First-principles data

Task: estimate the r²SCAN result for KNaBa$_2$Br$_6$ in R3, #146 (+0.75% biaxial strain in the (0001) plane).
Answer: lattice strain Δd/d$_0$ of the (0001) planes -1.041 %

Q: What does r²SCAN give for Rh2In2Sn in P-3m1 (+1.5% biaxial strain in the (0001) plane)?
A: The lattice strain Δd/d$_0$ of the (0001) planes is -1.050 %.

Task: estimate the r²SCAN result for RbBrF$_2$ in R$\bar{3}$m, #166 (-2.25% biaxial strain in the (0001) plane).
Answer: lattice strain Δd/d$_0$ of the (0001) planes 3.077 %

Q: What does r²SCAN give for Rh2Cu3 in R-3m (+1% biaxial strain in the (0001) plane)?
A: The lattice strain Δd/d$_0$ of the (0001) planes is -0.762 %.

Q: What does HSE06+D3 give for Hf$_2$TiS$_6$ in P$\bar{3}$m1, #164 (-1% biaxial strain in the (0001) plane)?
A: The lattice strain Δd/d$_0$ of the (0001) planes is 0.297 %.

Q: What does r²SCAN give for GeSi$_2$ in P$\bar{3}$m1, #164 (+0.5% biaxial strain in the (0001) plane)?
A: The lattice strain Δd/d$_0$ of the (0001) planes is -0.174 %.

Q: What does HSE06 give for ScGa2Al2N5 in R3m (-1% biaxial strain in the (0001) plane)?
A: The lattice strain Δd/d$_0$ of the (0001) planes is 0.453 %.

Q: What does r²SCAN give for Zr$_3$TaC$_2$N$_2$ in R$\bar{3}$m, #166 (+3% biaxial strain in the (0001) plane)?
A: The lattice strain Δd/d$_0$ of the (0001) planes is -1.944 %.

Q: What does r²SCAN give for Ti$_2$RhPtGa$_2$ in P$\bar{6}$m2, #187 (+2.4% biaxial strain in the (0001) plane)?
A: The lattice strain Δd/d$_0$ of the (0001) planes is -2.221 %.

Task: estimate the r2SCAN+rVV10 result for Ga$_2$Se$_2$Te in R$\bar{3}$m, #166 (+1% biaxial strain in the (0001) plane).
Answer: lattice strain Δd/d$_0$ of the (0001) planes -0.893 %

Task: estimate the r²SCAN result for InAlSb$_2$ in R3m, #160 (-1.5% biaxial strain in the (0001) plane).
Answer: lattice strain Δd/d$_0$ of the (0001) planes 0.812 %

Q: What does r²SCAN give for MgAl$_2$SnO$_6$ in R3, #146 (+0.5% biaxial strain in the (0001) plane)?
A: The lattice strain Δd/d$_0$ of the (0001) planes is -0.290 %.

Q: What does r²SCAN give for InGa3P3Sb in R3m (-0.5% biaxial strain in the (0001) plane)?
A: The lattice strain Δd/d$_0$ of the (0001) planes is 0.233 %.

Q: What does r²SCAN give for Mg$_3$Zr$_2$ in R$\bar{3}$m, #166 (+3% biaxial strain in the (0001) plane)?
A: The lattice strain Δd/d$_0$ of the (0001) planes is -1.000 %.

Q: What does r²SCAN give for Na$_3$MoO$_3$F$_3$ in R3, #146 (-3% biaxial strain in the (0001) plane)?
A: The lattice strain Δd/d$_0$ of the (0001) planes is 2.911 %.

Task: estimate the r²SCAN result for wurtzite SiGe in P63mc (+1.2% biaxial strain in the (0001) plane).
Answer: lattice strain Δd/d$_0$ of the (0001) planes -0.281 %

Q: What does r2SCAN+D3(BJ) give for 1T-vanadium ditelluride (-3% biaxial strain in the (0001) plane)?
A: The lattice strain Δd/d$_0$ of the (0001) planes is 5.806 %.

Task: estimate the r2SCAN+D3(BJ) result for zirconium(IV) sulfide in R$\bar{3}$m, #166 (-1.5% biaxial strain in the (0001) plane).
Answer: lattice strain Δd/d$_0$ of the (0001) planes 0.855 %

Q: What does r²SCAN give for ZnAlAsS in R3m (-1.2% biaxial strain in the (0001) plane)?
A: The lattice strain Δd/d$_0$ of the (0001) planes is 0.615 %.

Q: What does r²SCAN give for LiBiS2 in R-3m (-0.75% biaxial strain in the (0001) plane)?
A: The lattice strain Δd/d$_0$ of the (0001) planes is 0.502 %.

Task: estimate the r²SCAN result for Ba$_2$CdTeO$_6$ in R$\bar{3}$, #148 (+3.6% biaxial strain in the (0001) plane).
Answer: lattice strain Δd/d$_0$ of the (0001) planes -2.626 %

Q: What does r²SCAN give for Ir$_3$Au in R$\bar{3}$m, #166 (+1% biaxial strain in the (0001) plane)?
A: The lattice strain Δd/d$_0$ of the (0001) planes is -0.741 %.

Q: What does r²SCAN give for MgZn$_4$S$_4$Se in R3m, #160 (+3% biaxial strain in the (0001) plane)?
A: The lattice strain Δd/d$_0$ of the (0001) planes is -1.852 %.

Q: What does r²SCAN give for La$_2$Rh$_3$Ge in R$\bar{3}$m, #166 (-3% biaxial strain in the (0001) plane)?
A: The lattice strain Δd/d$_0$ of the (0001) planes is 2.582 %.